Computed values

[r2SCAN meta-GGA] V-Pd-Pt compound V2PdPt9 (P4/mmm, no. 123): E_f = -0.40 eV atom⁻¹